Relaxed structures from a DFT study of SiH3N(CH3)2 adsorbed on Ni/Si-terminated NiSi(111) precovered with 1.3 iPr-amd per nm²

They can include metastable forms and reference structures, such as a clean host or a free molecule. Learned potentials proposed many of the starting structures, and made any amorphous part.

A slab (C18H43N5Ni56Si65), relaxed in rev-vdW-DF2 with the first 68 atoms held:
187
Lattice="12.7812 0 0 -2.3901 12.0786 0 0 0 27.5" pbc="T T F"
Si 12.391 1.375 6
Si 5.402 4.395 6
Si 11.195 7.415 6
Si 4.207 10.434 6
Ni 7.761 0.351 6.214
Ni 0.773 3.371 6.214
Ni 6.566 6.391 6.214
Ni -0.422 9.41 6.214
Si 2.795 2.331 6.349
Si 8.588 5.351 6.349
Si 1.6 8.37 6.349
Si 7.393 11.39 6.349
Si 8.068 2.721 6.425
Si 1.08 5.741 6.425
Si 6.873 8.76 6.425
Si -0.115 11.78 6.425
Ni 10.09 1.681 6.56
Ni 3.102 4.701 6.56
Ni 8.895 7.721 6.56
Ni 1.907 10.74 6.56
Si 5.46 0.657 6.774
Si 11.253 3.677 6.774
Si 4.265 6.697 6.774
Si 10.058 9.716 6.774
Ni 4.741 2.824 7.511
Ni 10.534 5.844 7.511
Ni 3.546 8.863 7.511
Ni 9.339 11.883 7.511
Ni 1.213 1.257 7.78
Ni 7.007 4.277 7.78
Ni 0.018 7.296 7.78
Ni 5.811 10.316 7.78
Si 7.483 0.404 8.517
Si 0.494 3.424 8.517
Si 6.288 6.443 8.517
Si -0.701 9.463 8.517
Ni 8.646 2.4 8.731
Ni 1.658 5.42 8.731
Ni 7.451 8.439 8.731
Ni 0.463 11.459 8.731
Si 10.668 1.36 8.866
Si 3.16 1.75 8.942
Si 3.68 4.379 8.866
Si 8.953 4.77 8.942
Si 9.473 7.399 8.866
Si 1.965 7.789 8.942
Si 2.485 10.419 8.866
Si 7.758 10.809 8.942
Ni 5.182 0.71 9.077
Ni 10.975 3.73 9.077
Ni 3.987 6.749 9.077
Ni 9.78 9.769 9.077
Si 6.345 2.706 9.291
Si -0.643 5.725 9.291
Si 5.15 8.745 9.291
Si -1.838 11.765 9.291
Ni -0.167 1.853 10.028
Ni 5.627 4.873 10.028
Ni -1.362 7.892 10.028
Ni 4.432 10.912 10.028
Ni 9.087 0.286 10.296
Ni 2.099 3.305 10.296
Ni 7.892 6.325 10.296
Ni 0.903 9.345 10.296
Si 8.368 2.453 11.033
Si 1.38 5.472 11.033
Si 7.173 8.492 11.033
Si 0.185 11.512 11.033
Ni 8.333 10.483 11.221
Ni 3.737 1.46 11.269
Ni 9.503 4.462 11.254
Ni 2.531 7.487 11.293
Si 5.737 0.371 11.383
Si 11.515 3.396 11.399
Si 4.039 3.823 11.446
Si 4.563 6.423 11.409
Si 9.826 6.845 11.438
Si 10.381 9.451 11.42
Si 2.844 9.86 11.411
Si 10.996 0.796 11.491
Ni -0.962 5.757 11.532
Ni 6.052 2.74 11.598
Ni 4.872 8.788 11.577
Ni -2.129 11.817 11.59
Si 1.458 1.703 11.717
Si 0.223 7.766 11.788
Si 6.043 10.8 11.784
Si 7.22 4.742 11.864
Ni 7.652 0.899 12.534
Ni 0.629 3.91 12.63
Ni 6.518 6.936 12.593
Ni -0.468 9.974 12.617
Ni 8.752 8.396 12.831
Ni 1.78 11.402 12.815
Ni 9.987 2.384 12.937
Ni 2.916 5.321 12.862
Si 9.317 4.468 13.622
Ni 3.322 9.43 13.585
Si 7.943 10.425 13.597
Ni 11.452 0.439 13.703
Si 3.358 1.306 13.665
Ni 4.385 3.416 13.69
Ni 10.386 6.534 13.658
Si 2.161 7.397 13.664
Si -0.334 5.614 13.787
Ni 1.058 1.453 13.861
Si 6.256 2.195 13.897
Si 4.884 5.83 13.924
Si 5.252 8.375 13.935
Ni 5.581 10.666 13.947
Ni -0.104 7.816 14.01
Si 10.682 8.89 13.996
Si -1.86 11.334 13.965
Si 11.993 2.736 14.095
Si 9.233 0.5 14.2
Ni 6.867 4.68 14.209
Si 8.184 6.65 14.222
Si 2.136 3.504 14.259
Si 1.211 9.748 14.308
Si 3.52 11.7 14.259
H 7.26 3.16 14.787
N 12.156 3.132 15.914
H 7.297 0.617 16.046
H 10.931 1.508 16.029
N 1.584 4.017 15.965
H 3.526 4.647 15.973
H -0.763 9.778 15.955
N 1.207 10.296 16.078
N 3.178 11.608 16.118
H 9.401 3.413 16.21
N 8.078 6.927 16.169
H 6.677 8.529 16.166
Si 6.806 5.515 16.295
H 2.033 6.66 16.418
H 8.382 9.021 16.353
C 0.372 3.814 16.522
H 9.738 5.633 16.487
H 10.108 7.367 16.596
C 7.633 8.261 16.634
C 11.201 2.316 16.738
C 2.723 4.622 16.734
C 2.221 10.913 16.74
C 9.36 6.598 16.843
C -0.067 9.972 16.791
C 6.654 0.242 16.864
H 5.599 2.127 16.852
H 0.158 7.829 16.88
H -0.61 12.06 16.875
H 5.68 6.262 16.962
C 9.883 2.987 17.103
C 2.557 6.073 17.188
H 5.374 10.479 17.169
H 3.558 6.512 17.309
H 3.36 2.662 17.41
H 7.376 4.696 17.43
H 9.203 2.221 17.505
C -0.682 11.169 17.518
H 0.077 1.237 17.633
C 6.146 1.498 17.571
H -0.021 5.574 17.62
C -0.067 8.655 17.573
H 7.513 8.243 17.731
H -1.752 10.963 17.682
C 5.207 11.435 17.688
C 3.236 3.675 17.822
C 0.043 4.494 17.827
H 6.183 11.941 17.756
C 11.86 1.595 17.915
H 7.003 2.083 17.94
H 9.979 3.773 17.867
H 9.195 6.555 17.934
H -1.075 8.485 17.982
H 2.027 6.178 18.145
H 11.247 0.716 18.174
H 4.219 4.027 18.171
H 11.85 4.182 18.201
C 2.34 10.683 18.228
H 5.485 1.3 18.427
H 0.649 8.616 18.405
H 3.036 9.839 18.375
H -0.237 11.401 18.496
H 0.791 4.345 18.612
H 2.575 3.614 18.698
H 1.394 10.408 18.686
H 4.861 11.237 18.711
H 11.948 2.211 18.822
H 2.74 11.546 18.761

A slab (C18H43N5Ni56Si65), relaxed in rev-vdW-DF2 with the first 68 atoms held:
187
Lattice="12.7812 0 0 -2.3901 12.0786 0 0 0 27.5" pbc="T T F"
Si 12.391 1.375 6
Si 5.402 4.395 6
Si 11.195 7.415 6
Si 4.207 10.434 6
Ni 7.761 0.351 6.214
Ni 0.773 3.371 6.214
Ni 6.566 6.391 6.214
Ni -0.422 9.41 6.214
Si 2.795 2.331 6.349
Si 8.588 5.351 6.349
Si 1.6 8.37 6.349
Si 7.393 11.39 6.349
Si 8.068 2.721 6.425
Si 1.08 5.741 6.425
Si 6.873 8.76 6.425
Si -0.115 11.78 6.425
Ni 10.09 1.681 6.56
Ni 3.102 4.701 6.56
Ni 8.895 7.721 6.56
Ni 1.907 10.74 6.56
Si 5.46 0.657 6.774
Si 11.253 3.677 6.774
Si 4.265 6.697 6.774
Si 10.058 9.716 6.774
Ni 4.741 2.824 7.511
Ni 10.534 5.844 7.511
Ni 3.546 8.863 7.511
Ni 9.339 11.883 7.511
Ni 1.213 1.257 7.78
Ni 7.007 4.277 7.78
Ni 0.018 7.296 7.78
Ni 5.811 10.316 7.78
Si 7.483 0.404 8.517
Si 0.494 3.424 8.517
Si 6.288 6.443 8.517
Si -0.701 9.463 8.517
Ni 8.646 2.4 8.731
Ni 1.658 5.42 8.731
Ni 7.451 8.439 8.731
Ni 0.463 11.459 8.731
Si 10.668 1.36 8.866
Si 3.16 1.75 8.942
Si 3.68 4.379 8.866
Si 8.953 4.77 8.942
Si 9.473 7.399 8.866
Si 1.965 7.789 8.942
Si 2.485 10.419 8.866
Si 7.758 10.809 8.942
Ni 5.182 0.71 9.077
Ni 10.975 3.73 9.077
Ni 3.987 6.749 9.077
Ni 9.78 9.769 9.077
Si 6.345 2.706 9.291
Si -0.643 5.725 9.291
Si 5.15 8.745 9.291
Si -1.838 11.765 9.291
Ni -0.167 1.853 10.028
Ni 5.627 4.873 10.028
Ni -1.362 7.892 10.028
Ni 4.432 10.912 10.028
Ni 9.087 0.286 10.296
Ni 2.099 3.305 10.296
Ni 7.892 6.325 10.296
Ni 0.903 9.345 10.296
Si 8.368 2.453 11.033
Si 1.38 5.472 11.033
Si 7.173 8.492 11.033
Si 0.185 11.512 11.033
Ni 9.531 4.434 11.217
Ni 8.324 10.495 11.243
Ni 3.728 1.447 11.262
Ni 2.5 7.485 11.259
Si 5.762 0.387 11.412
Si 11.565 3.385 11.419
Si 4.033 3.82 11.449
Si 4.532 6.41 11.404
Si 10.363 9.446 11.4
Si 2.825 9.863 11.448
Si 11.026 0.786 11.466
Ni -0.948 5.75 11.546
Si 9.818 6.822 11.455
Ni 4.824 8.769 11.528
Ni 6.057 2.75 11.576
Ni -2.126 11.808 11.596
Si 1.435 1.729 11.777
Si 7.246 4.739 11.778
Si 0.203 7.768 11.893
Si 6.025 10.763 11.851
Ni 6.508 6.909 12.492
Ni 7.713 0.891 12.586
Ni 0.709 3.946 12.61
Ni -0.495 9.982 12.642
Ni 9.94 2.355 12.841
Ni 2.957 5.389 12.85
Ni 8.721 8.374 12.836
Ni 1.767 11.417 12.863
Si 3.379 1.395 13.629
Si 9.218 4.429 13.59
Si 2.213 7.458 13.625
Si 8.086 10.483 13.607
Ni 11.516 0.501 13.714
Ni 4.541 3.479 13.658
Ni 10.286 6.521 13.663
Ni 3.336 9.523 13.666
Si 5.256 8.371 13.809
Si 6.469 2.353 13.927
Si -0.542 5.446 13.874
Si 10.652 8.9 13.932
Ni 1.058 1.684 13.978
Si 11.877 2.865 13.983
Ni 6.868 4.628 13.968
Si 4.949 5.862 13.978
Si -1.711 11.487 13.97
Si 3.749 11.883 13.961
Ni 5.762 10.709 14.139
Si 2.367 3.613 14.234
Ni -0.117 7.769 14.215
Si 9.3 0.637 14.265
Si 8.059 6.574 14.284
Si 1.148 9.704 14.31
H 9.351 2.831 15.727
H 1.308 11.936 15.789
H 6.36 8.688 15.915
H 3.319 5.954 16.011
N 8.977 0.862 16.053
H 1.536 5.992 16.12
N 0.948 9.954 16.111
N 6.081 10.694 16.135
N 2.396 4.042 16.226
H 11.528 6.19 16.233
N -0.182 7.932 16.249
H 9.923 8.046 16.375
H 4.179 1.975 16.466
H 0.293 3.943 16.483
C 2.444 5.51 16.508
C 9.182 2.215 16.628
H 1.13 2.383 16.651
H 5.047 4.297 16.711
H 4.036 8.947 16.672
C 1.211 11.301 16.689
H 7.032 2.521 16.763
C 6.171 9.359 16.777
H 3.376 11.165 16.759
H -0.907 11.766 16.836
C 6.342 11.811 16.78
C 1.192 3.454 16.888
C 0.389 8.952 16.856
H 11.3 1.863 16.964
Si 3.938 3.348 16.95
C -1.061 6.978 16.982
H 8.005 3.922 17.243
C 7.943 2.824 17.302
C 10.37 7.622 17.286
H 8.273 9.627 17.271
C 4.863 8.861 17.394
C 2.547 11.441 17.427
C 0.003 11.865 17.449
C 10.454 2.353 17.471
H 2.558 0.856 17.638
H 10.692 3.423 17.577
H 2.526 5.673 17.597
H 5.082 0.414 17.722
H 9.676 6.861 17.675
H 4.98 7.795 17.654
H 7.583 8.054 17.725
C 7.381 9.135 17.688
H 1.244 3.606 17.978
H 10.456 8.425 18.036
H 0.515 5.988 18.184
C -0.547 6.248 18.238
H 11.669 5.308 18.331
H 4.59 9.407 18.31
H 2.623 10.829 18.336
C 6.373 11.882 18.287
H 7.841 2.553 18.364
H 3.592 3.32 18.413
C 0.525 8.993 18.363
H -0.177 11.395 18.424
H 10.35 1.934 18.482
H 8.347 0.75 18.637
H 1.09 8.111 18.689
H 7.235 9.479 18.721
H 1.065 9.871 18.707
H 5.785 11.071 18.723
H 7.404 11.808 18.663
H -0.452 8.971 18.862
H -0.717 6.814 19.163

A slab (C18H43N5Ni56Si65), relaxed in rev-vdW-DF2 with the first 68 atoms held:
187
Lattice="12.7812 0 0 -2.3901 12.0786 0 0 0 27.5" pbc="T T F"
Si 12.391 1.375 6
Si 5.402 4.395 6
Si 11.195 7.415 6
Si 4.207 10.434 6
Ni 7.761 0.351 6.214
Ni 0.773 3.371 6.214
Ni 6.566 6.391 6.214
Ni -0.422 9.41 6.214
Si 2.795 2.331 6.349
Si 8.588 5.351 6.349
Si 1.6 8.37 6.349
Si 7.393 11.39 6.349
Si 8.068 2.721 6.425
Si 1.08 5.741 6.425
Si 6.873 8.76 6.425
Si -0.115 11.78 6.425
Ni 10.09 1.681 6.56
Ni 3.102 4.701 6.56
Ni 8.895 7.721 6.56
Ni 1.907 10.74 6.56
Si 5.46 0.657 6.774
Si 11.253 3.677 6.774
Si 4.265 6.697 6.774
Si 10.058 9.716 6.774
Ni 4.741 2.824 7.511
Ni 10.534 5.844 7.511
Ni 3.546 8.863 7.511
Ni 9.339 11.883 7.511
Ni 1.213 1.257 7.78
Ni 7.007 4.277 7.78
Ni 0.018 7.296 7.78
Ni 5.811 10.316 7.78
Si 7.483 0.404 8.517
Si 0.494 3.424 8.517
Si 6.288 6.443 8.517
Si -0.701 9.463 8.517
Ni 8.646 2.4 8.731
Ni 1.658 5.42 8.731
Ni 7.451 8.439 8.731
Ni 0.463 11.459 8.731
Si 10.668 1.36 8.866
Si 3.16 1.75 8.942
Si 3.68 4.379 8.866
Si 8.953 4.77 8.942
Si 9.473 7.399 8.866
Si 1.965 7.789 8.942
Si 2.485 10.419 8.866
Si 7.758 10.809 8.942
Ni 5.182 0.71 9.077
Ni 10.975 3.73 9.077
Ni 3.987 6.749 9.077
Ni 9.78 9.769 9.077
Si 6.345 2.706 9.291
Si -0.643 5.725 9.291
Si 5.15 8.745 9.291
Si -1.838 11.765 9.291
Ni -0.167 1.853 10.028
Ni 5.627 4.873 10.028
Ni -1.362 7.892 10.028
Ni 4.432 10.912 10.028
Ni 9.087 0.286 10.296
Ni 2.099 3.305 10.296
Ni 7.892 6.325 10.296
Ni 0.903 9.345 10.296
Si 8.368 2.453 11.033
Si 1.38 5.472 11.033
Si 7.173 8.492 11.033
Si 0.185 11.512 11.033
Ni 9.532 4.434 11.218
Ni 8.32 10.497 11.248
Ni 3.73 1.446 11.256
Ni 2.499 7.485 11.27
Si 5.763 0.386 11.409
Si 11.569 3.388 11.418
Si 4.032 3.821 11.448
Si 4.531 6.413 11.399
Si 10.359 9.447 11.395
Si 2.828 9.861 11.447
Si 11.026 0.788 11.465
Ni -0.947 5.751 11.548
Si 9.817 6.821 11.456
Ni 4.828 8.769 11.531
Ni 6.059 2.749 11.574
Ni -2.127 11.809 11.596
Si 1.436 1.729 11.774
Si 7.246 4.738 11.783
Si 0.202 7.769 11.891
Si 6.022 10.765 11.855
Ni 6.512 6.909 12.492
Ni 7.712 0.893 12.588
Ni 0.713 3.949 12.614
Ni -0.498 9.982 12.636
Ni 9.941 2.358 12.838
Ni 8.715 8.373 12.835
Ni 2.959 5.39 12.877
Ni 1.765 11.412 12.855
Si 3.384 1.387 13.615
Ni 4.549 3.473 13.638
Si 9.216 4.43 13.589
Si 2.205 7.454 13.645
Si 8.079 10.483 13.615
Ni 11.511 0.502 13.713
Ni 10.288 6.521 13.664
Ni 3.337 9.516 13.664
Si 5.265 8.376 13.813
Si 6.475 2.355 13.932
Si -0.53 5.456 13.882
Si 10.643 8.906 13.92
Ni 1.055 1.678 13.974
Si 11.879 2.867 13.98
Ni 6.868 4.629 13.979
Si 4.956 5.853 13.956
Si -1.718 11.485 13.968
Si 3.741 11.881 13.954
Ni 5.758 10.721 14.148
Si 2.376 3.595 14.232
Ni -0.131 7.784 14.206
Si 9.299 0.646 14.267
Si 8.064 6.575 14.293
Si 1.148 9.71 14.304
H 9.467 2.836 15.722
H 1.077 11.976 15.757
H 6.195 8.715 15.989
N 8.976 0.894 16.051
N 0.935 9.971 16.101
H 11.345 6.315 16.187
H 1.772 6.543 16.243
N -0.258 7.985 16.226
N 6.024 10.738 16.152
N 2.459 3.928 16.27
H 4.537 3.466 16.424
H 4.22 5.951 16.355
H 9.875 8.27 16.422
H 3.451 2.061 16.459
H 0.35 4.095 16.501
C 9.261 2.235 16.625
H 0.983 2.437 16.578
H 3.884 9.092 16.674
C 1.075 11.345 16.666
H 3.249 11.367 16.726
H 7.13 2.672 16.783
C 3.577 3.093 16.809
Si 2.826 5.65 16.771
C 0.357 8.972 16.838
C 6.029 9.419 16.828
C 6.299 11.859 16.787
C 1.175 3.477 16.883
H -1.081 11.519 16.92
H 11.351 1.74 16.96
C -1.174 7.064 16.953
H 8.193 4.016 17.222
C 8.067 2.925 17.302
C 10.311 7.787 17.31
C 4.682 9.017 17.431
H 8.127 9.611 17.377
C 2.402 11.639 17.373
C 10.543 2.291 17.464
C -0.161 11.777 17.468
H 4.865 0.641 17.577
H 2.24 0.789 17.6
H 10.856 3.343 17.562
H 9.575 7.062 17.691
H 4.746 7.969 17.768
H 7.368 8.068 17.825
C 7.207 9.156 17.773
H 3.56 3.121 17.913
H 1.23 3.549 17.982
H 0.37 5.929 18.053
H 10.465 8.559 18.082
C -0.665 6.267 18.167
H 11.484 5.371 18.267
H 2.759 5.581 18.271
C 0.56 8.975 18.338
H 4.402 9.632 18.299
H 2.516 11.115 18.333
C 6.301 11.951 18.293
H 7.966 2.681 18.371
H 10.411 1.889 18.479
H -0.209 11.338 18.473
H 8.306 0.841 18.619
H 1.093 8.056 18.616
H 1.172 9.815 18.664
H 5.67 11.172 18.729
H 7.318 11.839 18.694
H 7.047 9.514 18.799
H -0.387 8.994 18.893
H -0.744 6.82 19.112

A slab (C18H43N5Ni56Si65), relaxed in rev-vdW-DF2 with the first 68 atoms held:
187
Lattice="12.7812 0 0 -2.3901 12.0786 0 0 0 27.5" pbc="T T F"
Si 12.391 1.375 6
Si 5.402 4.395 6
Si 11.195 7.415 6
Si 4.207 10.434 6
Ni 7.761 0.351 6.214
Ni 0.773 3.371 6.214
Ni 6.566 6.391 6.214
Ni -0.422 9.41 6.214
Si 2.795 2.331 6.349
Si 8.588 5.351 6.349
Si 1.6 8.37 6.349
Si 7.393 11.39 6.349
Si 8.068 2.721 6.425
Si 1.08 5.741 6.425
Si 6.873 8.76 6.425
Si -0.115 11.78 6.425
Ni 10.09 1.681 6.56
Ni 3.102 4.701 6.56
Ni 8.895 7.721 6.56
Ni 1.907 10.74 6.56
Si 5.46 0.657 6.774
Si 11.253 3.677 6.774
Si 4.265 6.697 6.774
Si 10.058 9.716 6.774
Ni 4.741 2.824 7.511
Ni 10.534 5.844 7.511
Ni 3.546 8.863 7.511
Ni 9.339 11.883 7.511
Ni 1.213 1.257 7.78
Ni 7.007 4.277 7.78
Ni 0.018 7.296 7.78
Ni 5.811 10.316 7.78
Si 7.483 0.404 8.517
Si 0.494 3.424 8.517
Si 6.288 6.443 8.517
Si -0.701 9.463 8.517
Ni 8.646 2.4 8.731
Ni 1.658 5.42 8.731
Ni 7.451 8.439 8.731
Ni 0.463 11.459 8.731
Si 10.668 1.36 8.866
Si 3.16 1.75 8.942
Si 3.68 4.379 8.866
Si 8.953 4.77 8.942
Si 9.473 7.399 8.866
Si 1.965 7.789 8.942
Si 2.485 10.419 8.866
Si 7.758 10.809 8.942
Ni 5.182 0.71 9.077
Ni 10.975 3.73 9.077
Ni 3.987 6.749 9.077
Ni 9.78 9.769 9.077
Si 6.345 2.706 9.291
Si -0.643 5.725 9.291
Si 5.15 8.745 9.291
Si -1.838 11.765 9.291
Ni -0.167 1.853 10.028
Ni 5.627 4.873 10.028
Ni -1.362 7.892 10.028
Ni 4.432 10.912 10.028
Ni 9.087 0.286 10.296
Ni 2.099 3.305 10.296
Ni 7.892 6.325 10.296
Ni 0.903 9.345 10.296
Si 8.368 2.453 11.033
Si 1.38 5.472 11.033
Si 7.173 8.492 11.033
Si 0.185 11.512 11.033
Ni 8.332 10.483 11.221
Ni 3.737 1.46 11.268
Ni 9.503 4.461 11.254
Ni 2.531 7.487 11.293
Si 5.737 0.37 11.384
Si 11.515 3.396 11.4
Si 4.04 3.823 11.445
Si 4.563 6.423 11.409
Si 9.826 6.844 11.437
Si 10.379 9.45 11.419
Si 2.844 9.86 11.412
Si 10.996 0.796 11.49
Ni -0.962 5.756 11.532
Ni 6.052 2.74 11.598
Ni 4.872 8.788 11.578
Ni -2.13 11.817 11.589
Si 1.458 1.703 11.715
Si 0.224 7.765 11.787
Si 6.042 10.8 11.785
Si 7.22 4.742 11.864
Ni 7.653 0.899 12.532
Ni 0.629 3.909 12.63
Ni 6.518 6.936 12.594
Ni -0.468 9.973 12.615
Ni 8.751 8.395 12.831
Ni 1.78 11.401 12.815
Ni 9.988 2.383 12.937
Ni 2.917 5.32 12.862
Si 9.317 4.466 13.621
Ni 3.321 9.429 13.588
Si 7.94 10.423 13.598
Ni 11.451 0.438 13.702
Si 3.358 1.305 13.664
Ni 4.387 3.414 13.689
Ni 10.387 6.533 13.656
Si 2.16 7.396 13.665
Si -0.333 5.612 13.788
Ni 1.058 1.45 13.859
Si 6.257 2.191 13.897
Si 4.885 5.829 13.925
Si 5.252 8.375 13.937
Ni 5.578 10.667 13.949
Ni -0.105 7.815 14.009
Si 10.681 8.889 13.992
Si -1.861 11.332 13.961
Si 11.994 2.733 14.095
Si 9.232 0.5 14.201
Ni 6.867 4.679 14.209
Si 8.185 6.648 14.221
Si 2.139 3.502 14.256
Si 1.208 9.749 14.309
Si 3.514 11.697 14.266
H 7.259 3.157 14.786
N 12.161 3.127 15.914
H -0.754 9.697 15.944
H 10.961 1.485 16.042
N 1.59 4.011 15.964
H 3.538 4.621 15.98
H 7.297 0.593 16.051
N 1.189 10.304 16.08
N 3.159 11.615 16.123
H 9.402 3.374 16.2
N 8.085 6.922 16.169
H 6.692 8.531 16.168
Si 6.81 5.514 16.295
H 2.071 6.651 16.413
H 8.399 9.014 16.355
C 0.377 3.812 16.519
H 9.737 5.617 16.485
H 10.12 7.348 16.59
C 7.647 8.258 16.636
C 11.215 2.306 16.744
C 2.732 4.604 16.737
C 2.189 10.937 16.744
H 5.615 2.14 16.836
C 9.367 6.585 16.84
C -0.083 9.949 16.785
H -0.694 12.022 16.806
C 6.641 0.239 16.869
H 5.687 6.264 16.962
H 0.249 7.826 16.951
C 9.888 2.962 17.098
C 2.578 6.057 17.19
H 5.331 10.461 17.186
H 3.583 6.484 17.324
H 3.349 2.639 17.416
H 7.379 4.693 17.429
H 9.217 2.19 17.506
C -0.764 11.14 17.462
C 6.158 1.514 17.56
H -0.01 5.581 17.604
C -0.04 8.66 17.608
H -1.833 10.905 17.584
H 0.109 1.275 17.673
H 7.527 8.239 17.733
C 5.171 11.419 17.705
C 3.229 3.652 17.828
C 0.043 4.502 17.819
H 6.154 11.91 17.786
C 11.878 1.609 17.935
H 7.027 2.09 17.913
H 9.973 3.756 17.855
H 9.203 6.545 17.931
H -1.053 8.451 17.99
H 2.038 6.169 18.14
H 11.285 0.718 18.193
H 4.212 3.997 18.186
H 11.844 4.201 18.184
C 2.274 10.752 18.241
H 5.5 1.341 18.425
H 2.909 9.871 18.433
H 0.646 8.685 18.465
H -0.37 11.403 18.454
H 0.783 4.351 18.612
H 2.56 3.596 18.699
H 1.305 10.561 18.694
H 4.81 11.223 18.722
H 2.722 11.607 18.746
H 11.936 2.235 18.838

A slab (C18H43N5Ni56Si65), relaxed in rev-vdW-DF2 with the first 68 atoms held:
187
Lattice="12.7812 0 0 -2.3901 12.0786 0 0 0 27.5" pbc="T T F"
Si 12.391 1.375 6
Si 5.402 4.395 6
Si 11.195 7.415 6
Si 4.207 10.434 6
Ni 7.761 0.351 6.214
Ni 0.773 3.371 6.214
Ni 6.566 6.391 6.214
Ni -0.422 9.41 6.214
Si 2.795 2.331 6.349
Si 8.588 5.351 6.349
Si 1.6 8.37 6.349
Si 7.393 11.39 6.349
Si 8.068 2.721 6.425
Si 1.08 5.741 6.425
Si 6.873 8.76 6.425
Si -0.115 11.78 6.425
Ni 10.09 1.681 6.56
Ni 3.102 4.701 6.56
Ni 8.895 7.721 6.56
Ni 1.907 10.74 6.56
Si 5.46 0.657 6.774
Si 11.253 3.677 6.774
Si 4.265 6.697 6.774
Si 10.058 9.716 6.774
Ni 4.741 2.824 7.511
Ni 10.534 5.844 7.511
Ni 3.546 8.863 7.511
Ni 9.339 11.883 7.511
Ni 1.213 1.257 7.78
Ni 7.007 4.277 7.78
Ni 0.018 7.296 7.78
Ni 5.811 10.316 7.78
Si 7.483 0.404 8.517
Si 0.494 3.424 8.517
Si 6.288 6.443 8.517
Si -0.701 9.463 8.517
Ni 8.646 2.4 8.731
Ni 1.658 5.42 8.731
Ni 7.451 8.439 8.731
Ni 0.463 11.459 8.731
Si 10.668 1.36 8.866
Si 3.16 1.75 8.942
Si 3.68 4.379 8.866
Si 8.953 4.77 8.942
Si 9.473 7.399 8.866
Si 1.965 7.789 8.942
Si 2.485 10.419 8.866
Si 7.758 10.809 8.942
Ni 5.182 0.71 9.077
Ni 10.975 3.73 9.077
Ni 3.987 6.749 9.077
Ni 9.78 9.769 9.077
Si 6.345 2.706 9.291
Si -0.643 5.725 9.291
Si 5.15 8.745 9.291
Si -1.838 11.765 9.291
Ni -0.167 1.853 10.028
Ni 5.627 4.873 10.028
Ni -1.362 7.892 10.028
Ni 4.432 10.912 10.028
Ni 9.087 0.286 10.296
Ni 2.099 3.305 10.296
Ni 7.892 6.325 10.296
Ni 0.903 9.345 10.296
Si 8.368 2.453 11.033
Si 1.38 5.472 11.033
Si 7.173 8.492 11.033
Si 0.185 11.512 11.033
Ni 3.725 1.419 11.215
Ni 2.529 7.477 11.235
Ni 8.333 10.479 11.214
Ni 9.494 4.462 11.264
Si 5.751 0.365 11.404
Si 11.515 3.374 11.416
Si 4.562 6.42 11.41
Si 9.821 6.84 11.439
Si 10.375 9.45 11.401
Si 11.007 0.775 11.503
Ni 6.025 2.732 11.528
Si 4.017 3.806 11.471
Ni -0.965 5.743 11.53
Si 2.84 9.846 11.47
Ni 4.863 8.787 11.592
Ni -2.13 11.811 11.575
Si 1.44 1.726 11.792
Si 6.042 10.79 11.795
Si 7.198 4.743 11.877
Si 0.227 7.751 11.855
Ni 7.699 0.901 12.528
Ni 0.7 3.901 12.517
Ni 6.489 6.958 12.621
Ni -0.476 9.975 12.603
Ni 2.932 5.366 12.848
Ni 8.764 8.407 12.83
Ni 1.766 11.436 12.844
Ni 9.925 2.356 12.877
Si 3.416 1.417 13.595
Si 9.228 4.444 13.65
Si 2.296 7.485 13.594
Si 8.019 10.473 13.585
Ni 11.501 0.491 13.73
Ni 4.516 3.509 13.686
Ni 10.325 6.523 13.66
Ni 3.333 9.575 13.71
Si 6.487 2.417 13.823
Si -0.552 5.372 13.821
Si -1.739 11.446 13.94
Ni 1.058 1.645 13.988
Si 11.897 2.859 14.023
Si 4.871 5.884 13.977
Si 5.254 8.438 13.976
Si 10.736 8.875 13.95
Ni 5.661 10.711 13.994
Si 3.728 11.946 13.997
Ni -0.024 7.717 14.143
Ni 6.912 4.761 14.178
Si 9.278 0.547 14.28
Si 2.288 3.564 14.28
Si 8.131 6.717 14.279
Si 1.123 9.729 14.266
H 8.279 8.976 15.68
H 1.072 11.935 15.733
H 0.637 5.67 15.837
H 5.739 3.265 16.109
N 7.908 7.011 16.056
N 0.417 7.68 16.119
N 0.855 9.939 16.053
N 6.888 4.943 16.181
H 8.044 2.53 16.478
C 8.206 8.368 16.599
C 0.987 11.302 16.634
C 0.589 6.334 16.724
H 10.366 8.064 16.677
C 7.399 5.983 16.803
H 2.752 6.542 16.849
C 0.708 8.787 16.772
H -1.175 11.522 16.784
C 6.316 3.776 16.898
H 11.249 5.902 16.884
H 6.088 8.763 16.938
H 3.142 11.111 16.918
H 11.896 1.355 17.06
H 10.148 1.051 17.237
H 10.778 2.723 17.278
C 7.402 2.792 17.335
C 9.569 8.513 17.288
H 2.144 0.814 17.421
C 1.93 6.088 17.426
C 7.06 8.989 17.404
H 9.793 9.587 17.397
H 7.177 10.084 17.395
C 2.272 11.544 17.435
C -0.273 11.793 17.355
H 4.826 0.551 17.515
H 2.106 5.001 17.455
C -0.629 5.851 17.512
C 10.986 1.688 17.592
H 6.944 1.863 17.711
H 4.646 4.936 17.68
H -0.475 4.8 17.801
C 5.273 4.084 17.981
H 4.611 3.208 18.078
H 8.043 3.197 18.131
C 7.482 6.069 18.308
H 9.607 8.064 18.293
C 0.92 8.822 18.263
H -0.813 6.431 18.428
H -0.372 11.402 18.379
H 1.974 6.458 18.459
H 7.042 8.662 18.453
H 1.995 8.823 18.497
H 2.227 11.141 18.456
H 8.282 6.744 18.618
H 7.688 5.084 18.736
H 6.538 6.434 18.736
H 0.458 7.961 18.749
H 0.487 9.729 18.693
N 11.185 1.613 19.033
H 5.696 4.285 18.973
H 10.015 11.977 18.956
H 8.301 11.625 19.305
C 11.512 0.271 19.488
H 10.358 4.046 19.477
Si 10.377 2.693 20.109
H 8.952 2.335 20.44
H 11.734 0.271 20.566
H 11.127 2.711 21.4
